free-standing (111) slab of cubic (Fm-3m) HfO2 with 5 cation layers, with 4 H2O taken up on each face per 44 Å² cell | r2SCAN+rVV10 (remark: not checked against measurements; the film left that phase as it relaxed, and what it became depends on the search; some molecules are loosely bound and turn easily; sensitive to the arrangement of H; the k-mesh can miss a band edge) | ionisation energy (face with the higher vacuum level): 5.46 eV | ionisation energy (face with the lower vacuum level): 5.39 eV
a free-standing (112) film of 8 cation layers cut from tetragonal (P42/nmc) Hf0.5Zr0.5O2, indexed on a 3.6 × 3.6 × 5.2 Å cell, Hf and Zr in alternate planes, with 1 × (O replaced by NH) on each face per 37 Å² cell | HSE06 on r2SCAN+rVV10 geometries (remark: this method missed its lab check; it may have no barrier to the lower form; sensitive to the arrangement of H; only metastable; the k-mesh can miss a band edge) | ionisation energy (from the bulk band edge, face with the higher vacuum level): 7.90 eV | ionisation energy (from the bulk band edge, face with the lower vacuum level): 7.16 eV
a free-standing (010) film of 12 cation layers cut from monoclinic (P21/c) ZrO2, bare | r2SCAN+rVV10 (remark: the same calculation in HSE06 missed its lab check; the k-mesh can miss a band edge) | ionisation energy (from the bulk band edge, mean of both faces): 8.06 eV